Computed values

| Compound | Symmetry | System | Theory | Remark | Cell spin magnetic moment [μB] | Maximum local spin moment [μB] |
|---|---|---|---|---|---|---|
| La2NiO4 | Cmce | Pb substituting for La, 25% Pb | HSE06 | - | 2.999 | 1.470 |
| tetragonal Ti₂BiNaO₆ | P4mm, no. 99 | point defect V_Na (q = 0), cell size N_atoms = 40 | HSE06 | doubtful | 0.250 | 0.038 |
| triclinic MnZnSiO₅ | P1̄, no. 2 | point defect V_Si (q = 0), cell size N_atoms = 32 | PBEsol | not the ground state | 8 | 1.916 |
| orthorhombic Al₂CaTe₄ | Cccm, no. 66 | point defect Bi_Te (site 2 of 2), 1 of 16 replaced | r2SCAN+rVV10 | - | 1 | 0.284 |
| monoclinic ordered In₀.₂Ga₀.₂Al₀.₆P | Cm, no. 8 | point defect V_P (q = 0) (site 2 of 5), cell size N_atoms = 30 | PBEsol | doubtful: the moment doesn't fit the electron count, so bands are partly filled on this k-mesh | 0.854 | 0.051 |
| trigonal MnCsO₆At | P312, no. 149 | point defect V_O (q = 0), cell size N_atoms = 27 | BEEF-vdW | - | 6.999 | 2.589 |
| α-NiMoO4 | C2/m | Sb substituting for Ni (site 2 of 2), 1 in 4 | r2SCAN+rVV10 | - | 5 | 1.677 |
| cubic IrMgNaH₆ | F4̄3m, no. 216 | point defect Mn_Ir, 1 of 4 replaced | SCAN | - | 2 | 2.021 |